Calculated properties

When As on Ga's site next to Sn on Ga's site in zinc-blende GaAs (F-43m) (charge +1, atom: Sn with 4 As at 2.57 to 2.61 Å, part of the defect) is calculated with r²SCAN, the ground-state q_Bader(Sn) is 0.80 e.